Calculated properties

Ti_Te point defect in suspended monolayer 2H-MoTe2 was studied in DFT-HSE06 (remark: such sites, shapes and spins missed their lab check), where its distance from Ti to the nearest Mo atom, charge state q = -1 equals 2.55 Å and its Q_B(Ti) at q = -1 equals 1.17 e.